Computed values

Calculations on a Ga vacancy near the interface of Al2O3 on Ga-terminated GaAs(001) (0.8 Å into the GaAs from interface 1, the upper cation-terminated (001) face of GaAs against Al2O3, at a site bonded to 2 As + 2 O) with DFT-HSE06 (remark: one site in one model; one charge is only metastable; this method missed its lab check) yield a transition level above valence band of GaAs (0/-1) of -0.09 eV, a transition level below conduction band of GaAs (0/-1) of 1.34 eV, a transition level above valence band of amorphous Al2O3 (0/-1) of 2.67 eV, a transition level below conduction band of amorphous Al2O3 (0/-1) of 2.76 eV, a transition level above valence band of GaAs (-2/-3) of 1.28 eV and a transition level below conduction band of GaAs (-2/-3) of -0.03 eV.

Calculations on near-interface As vacancy in HfO₂/GaAs(110) (GaAs side of interface 1 (upper (110) face, against HfO₂), 3.1 Å deep, coordinated by 4 Ga) with DFT-r2SCAN (remark: one site in one model; a metastable level in HSE06; the defect moves or rebonds away from this site; not converged with the cell's size; the same calculation in HSE06 missed its lab check) yield a transition level above valence band of GaAs (-2/-3) of 0.55 eV.

With DFT-r2SCAN, we obtain for V_As near the interface of coherently strained Al₀.₂₅Ga₀.₇₅As on GaAs(001) (6.4 Å deep in GaAs, measured from interface 1, 4-fold coordinated by Ga) (remark: one site in one model; the defect moves or rebonds away from this site; not converged with the cell's size; the same calculation in HSE06 missed its lab check) a transition level above valence band of GaAs (-1/-3) of 0.62 eV.